Relaxed structures from a DFT study of these cases:
- dicobalt hexacarbonyl tert-butylacetylene adsorbed on a full inhibitor layer of (dimethylamino)trimethylsilane (bound by SiMe3(NMe2) + H* → SiC3H9* + C2H7N; 2.8 per nm²) on amorphous SiO2 with 4.1 OH per nm²
- the reaction O-H* + CCTBA → O-Co2(CO)6(C6H10·H)* (CCTBA = dicobalt hexacarbonyl tert-butylacetylene) at a full inhibitor layer of (dimethylamino)trimethylsilane (bound by SiMe3(NMe2) + H* → SiC3H9* + C2H7N; 2.8 per nm²) on amorphous SiO2 with 4.1 OH per nm²
- the reaction CCTBA → Co2(CO)5(C6H10)* + CO (CCTBA = dicobalt hexacarbonyl tert-butylacetylene) at a full inhibitor layer of (dimethylamino)trimethylsilane (bound by SiMe3(NMe2) + H* → SiC3H9* + C2H7N; 2.8 per nm²) on amorphous SiO2 with 4.1 OH per nm²
- dicobalt hexacarbonyl tert-butylacetylene adsorbed on a full inhibitor layer of (dimethylamino)trimethylsilane (bound by SiMe3(NMe2) + H* → SiC3H9* + C2H7N; 2.8 per nm²), less one molecule per cell, on amorphous SiO2 with 4.1 OH per nm²
- the reaction CCTBA → Co2(CO)5(C6H10)* + CO (CCTBA = dicobalt hexacarbonyl tert-butylacetylene) at a full inhibitor layer of (dimethylamino)trimethylsilane (bound by SiMe3(NMe2) + H* → SiC3H9* + C2H7N; 2.8 per nm²), less one molecule per cell, on amorphous SiO2 with 4.1 OH per nm²
- the reaction O-H* + CCTBA → O-Co2(CO)6(C6H10·H)* (CCTBA = dicobalt hexacarbonyl tert-butylacetylene) at a full inhibitor layer of (dimethylamino)trimethylsilane (bound by SiMe3(NMe2) + H* → SiC3H9* + C2H7N; 2.8 per nm²), less one molecule per cell, on amorphous SiO2 with 4.1 OH per nm²

They can include metastable forms and reference structures, such as a clean host or a free molecule. Learned potentials proposed many of the starting structures, and made any amorphous part.

A slab (C21Co2H46O66Si32), relaxed in r2SCAN+rVV10 with the first 34 atoms held:
167
Lattice="12.0481 0 0 -0.1842 12.0409 0 0 0 32.5" pbc="T T F"
H 6.495 8.504 6
H 1.397 2.37 6.221
H 5.891 4.253 6.189
H 11.44 11.547 6.236
O 0.269 11.591 6.618
O 0.771 2.226 6.933
O 8.161 3.645 7.092
H 10.633 4.226 7.212
Si 6.606 3.958 7.436
Si 6.571 8.685 7.449
Si 0.771 0.764 7.654
O 7.192 10.182 7.744
H 2.94 4.14 7.884
Si 9.444 3.98 8.027
O 5.941 2.668 8.148
O 7.549 7.546 8.092
O 5.076 8.57 8.086
O 2.237 0.405 8.21
O 6.488 5.182 8.481
O 9.145 0.083 8.704
O 11.695 0.874 8.784
O 9.067 5.368 8.81
O 3.884 10.753 8.875
O 9.703 2.679 8.951
Si 7.654 6.183 8.968
Si 7.948 10.878 9.001
Si 3.326 0.06 9.347
Si 10.2 1.178 9.301
Si 4.285 9.267 9.312
O 8.806 9.659 9.647
O 2.968 8.441 9.835
O 6.863 11.426 10.101
O 5.329 9.28 10.562
O 2.308 11.819 10.685
Si 2.999 4.303 9.33
O 2.979 5.896 9.483
O 4.465 1.168 9.662
Si 5.35 2.523 9.653
O 4.369 3.752 9.985
O 1.791 3.585 10.143
O 7.323 6.46 10.521
Si 2.831 7.029 10.596
O 6.544 2.645 10.746
O 10.351 1.108 10.906
Si 9.19 9.498 11.226
O 1.399 6.775 11.335
O 10.661 10.06 11.528
O 11.765 3.269 11.611
O 4.127 7.04 11.589
O 9.059 3.192 11.712
Si 1.335 3.316 11.676
O 9.021 7.981 11.735
Si 7.104 11.512 11.706
Si 10.458 2.374 11.929
Si 7.613 2.489 11.946
Si 4.996 8.389 11.915
Si 7.695 7.072 11.964
Si 1.999 0.299 12.125
O 7.915 0.904 12.07
O 8.166 10.382 12.099
O 2.017 1.931 12.216
O 0.291 11.901 12.364
O 6.425 7.94 12.52
O 1.793 4.562 12.64
O 5.847 11.317 12.706
Si 1.229 6.088 12.815
Si 11.392 10.685 12.826
O 4.043 9.265 12.878
O 8.025 5.922 13.03
O 2.724 11.599 13.245
O 0.301 9.469 13.324
O 10.678 1.838 13.429
O 7.071 2.941 13.406
O 11.846 5.981 13.57
O 1.984 7.22 13.722
Si 3.393 10.29 13.939
O 10.34 11.317 13.916
Si 1.181 8.525 14.306
Si 5.902 11.428 14.343
Si 10.151 0.771 14.517
H 4.165 3.395 14.543
O 9.444 4.229 14.459
Si 8.698 5.682 14.482
O 6.063 0.942 14.745
H 1.143 2.264 14.695
O 8.611 1.179 14.834
Si 7.245 2.048 14.762
O 9.763 6.876 14.79
H 4.973 4.931 14.878
O 2.358 9.465 14.876
O 4.529 10.82 14.939
O 7.134 10.618 14.963
H 10.194 4.138 15.06
Si 11.338 6.543 15.052
C 4.406 4.113 15.332
H 1.209 11.518 15.266
O 0.11 7.937 15.356
H 3.462 4.527 15.696
O 7.585 5.689 15.66
H 9.543 9.062 15.699
C 1.141 2.521 15.759
O 10.87 0.942 15.943
H 0.645 3.491 15.853
H 7.379 4.778 15.929
H 2.182 2.631 16.06
O 6.925 2.981 16.051
H 6.498 7.75 16.099
O 11.517 5.556 16.281
C 1.064 11.613 16.341
Si 7.416 10.033 16.492
Si 0.3 1.123 16.649
C 9.208 9.582 16.595
H 4.464 1.031 16.676
Si 5.403 3.34 16.701
H 5.262 8.878 16.686
H 0.518 10.724 16.669
C 6.306 8.573 16.79
H 9.845 10.456 16.756
H 2.056 11.601 16.799
H 2.647 7.773 17.039
H 11.091 7.841 17.338
C 4.622 1.812 17.421
H 9.328 8.903 17.441
H 7.723 0.256 17.517
H 2.88 6.094 17.531
O 9.582 3.511 17.592
H 6.06 5.516 17.726
C 7.032 11.356 17.747
H 6.448 8.184 17.804
H 5.959 11.546 17.797
H 3.66 2.066 17.868
C 10.426 4.191 17.923
C 2.929 7.127 17.873
C 5.716 4.545 18.083
H 3.965 7.343 18.139
C 11.845 8.068 18.069
H 0.087 9.114 18.103
H 5.255 1.412 18.215
C 1.132 4.423 18.282
Co 11.737 5.403 18.328
O 2.057 3.767 18.397
C 0.045 1.268 18.494
H 4.792 4.698 18.648
C 0.607 7.097 18.631
H 2.058 9.528 18.627
H 7.36 11.036 18.741
H 11.479 0.42 18.813
H 6.464 4.153 18.777
H 11.604 2.17 18.855
H 1.008 1.187 19.006
C 2.023 7.385 19.096
O 8.22 6.327 19.349
C 9.295 6.681 19.507
C 2.187 8.866 19.484
Co 10.923 7.292 19.839
H 3.198 9.019 19.865
C 10.393 8.964 19.877
O 10.051 10.05 19.956
C 11.506 5.259 20.084
H 2.344 5.47 20.129
C 2.483 6.538 20.283
H 1.483 9.155 20.268
H 3.549 6.704 20.45
O 11.52 4.577 21.025
H 1.96 6.818 21.198
C 11.519 7.368 21.509
O 11.794 7.461 22.614

A slab (C21Co2H46O66Si32), relaxed in r2SCAN+rVV10 with the first 34 atoms held:
167
Lattice="12.0481 0 0 -0.1842 12.0409 0 0 0 32.5" pbc="T T F"
H 6.495 8.504 6
H 1.397 2.37 6.221
H 5.891 4.253 6.189
H 11.44 11.547 6.236
O 0.269 11.591 6.618
O 0.771 2.226 6.933
O 8.161 3.645 7.092
H 10.633 4.226 7.212
Si 6.606 3.958 7.436
Si 6.571 8.685 7.449
Si 0.771 0.764 7.654
O 7.192 10.182 7.744
H 2.94 4.14 7.884
Si 9.444 3.98 8.027
O 5.941 2.668 8.148
O 7.549 7.546 8.092
O 5.076 8.57 8.086
O 2.237 0.405 8.21
O 6.488 5.182 8.481
O 9.145 0.083 8.704
O 11.695 0.874 8.784
O 9.067 5.368 8.81
O 3.884 10.753 8.875
O 9.703 2.679 8.951
Si 7.654 6.183 8.968
Si 7.948 10.878 9.001
Si 3.326 0.06 9.347
Si 10.2 1.178 9.301
Si 4.285 9.267 9.312
O 8.806 9.659 9.647
O 2.968 8.441 9.835
O 6.863 11.426 10.101
O 5.329 9.28 10.562
O 2.308 11.819 10.685
Si 2.999 4.303 9.33
O 2.979 5.896 9.484
O 4.465 1.168 9.662
Si 5.351 2.523 9.654
O 4.37 3.752 9.985
O 1.791 3.584 10.142
O 7.323 6.46 10.52
Si 2.831 7.029 10.597
O 6.545 2.645 10.746
O 10.352 1.109 10.906
Si 9.19 9.498 11.226
O 1.399 6.774 11.336
O 10.661 10.06 11.525
O 11.766 3.27 11.612
O 4.127 7.04 11.59
O 9.059 3.193 11.713
Si 1.336 3.316 11.676
O 9.021 7.982 11.735
Si 7.105 11.512 11.706
Si 10.459 2.375 11.929
Si 7.614 2.489 11.946
Si 4.996 8.389 11.915
Si 7.695 7.072 11.964
Si 1.999 0.301 12.125
O 7.916 0.905 12.068
O 8.166 10.382 12.099
O 2.018 1.932 12.217
O 0.291 11.904 12.361
O 6.425 7.94 12.52
O 1.797 4.562 12.64
O 5.848 11.319 12.707
Si 1.232 6.088 12.817
Si 11.394 10.686 12.822
O 4.044 9.266 12.879
O 8.024 5.921 13.029
O 2.724 11.601 13.245
O 0.306 9.472 13.317
O 10.68 1.839 13.428
O 7.07 2.94 13.405
O 11.851 5.975 13.577
O 1.986 7.222 13.723
Si 3.393 10.292 13.939
O 10.342 11.316 13.913
Si 1.181 8.529 14.302
Si 5.903 11.43 14.345
Si 10.153 0.769 14.515
O 9.438 4.226 14.463
Si 8.696 5.682 14.482
H 4.169 3.416 14.566
O 6.064 0.943 14.749
H 1.147 2.292 14.722
O 8.613 1.178 14.831
Si 7.247 2.048 14.763
O 9.765 6.872 14.786
H 4.972 4.952 14.911
O 2.356 9.47 14.877
O 4.529 10.821 14.939
O 7.135 10.619 14.964
H 10.187 4.132 15.063
Si 11.34 6.544 15.054
O 0.107 7.943 15.349
H 1.26 11.556 15.29
C 4.412 4.127 15.36
H 9.536 9.08 15.637
H 3.468 4.534 15.733
O 7.583 5.696 15.659
C 1.131 2.542 15.787
O 10.872 0.938 15.94
H 0.629 3.509 15.883
H 7.379 4.787 15.932
H 2.168 2.657 16.1
O 6.931 2.981 16.052
H 6.451 7.77 16.088
O 11.523 5.57 16.292
C 1.079 11.634 16.361
Si 7.423 10.027 16.489
C 9.209 9.543 16.567
H 4.455 1.043 16.682
Si 0.293 1.133 16.662
Si 5.417 3.342 16.717
H 5.251 8.911 16.723
H 0.528 10.738 16.657
C 6.291 8.585 16.796
H 9.859 10.395 16.784
H 2.055 11.622 16.851
H 2.689 7.699 17.03
H 11.148 7.895 17.329
C 4.627 1.816 17.431
H 9.321 8.804 17.363
H 7.791 0.243 17.516
O 9.559 3.566 17.613
H 2.898 6.031 17.569
C 7.076 11.357 17.748
H 6.089 5.509 17.751
H 6.452 8.178 17.8
H 6.008 11.574 17.8
H 3.672 2.079 17.888
C 10.411 4.238 17.943
C 2.961 7.072 17.882
C 5.751 4.534 18.105
H 4.001 7.281 18.142
C 11.899 8.102 18.068
H 0.166 9.141 18.109
H 5.261 1.403 18.219
C 1.113 4.422 18.323
Co 11.738 5.432 18.341
C 0.008 1.273 18.501
O 2.021 3.746 18.461
C 0.639 7.114 18.631
H 2.159 9.508 18.586
H 4.838 4.682 18.689
H 7.397 11.029 18.741
H 11.45 0.416 18.81
H 11.542 2.167 18.849
H 6.512 4.135 18.781
H 0.961 1.21 19.033
C 2.059 7.376 19.097
O 8.232 6.401 19.358
C 9.312 6.747 19.502
C 2.26 8.859 19.458
Co 10.944 7.348 19.827
H 3.271 8.992 19.847
C 10.413 9.021 19.826
O 10.065 10.107 19.88
C 11.5 5.317 20.1
H 2.322 5.474 20.172
H 1.556 9.183 20.229
C 2.495 6.54 20.302
H 3.566 6.677 20.464
O 11.5 4.645 21.049
H 1.982 6.857 21.21
C 11.538 7.449 21.498
O 11.806 7.554 22.603
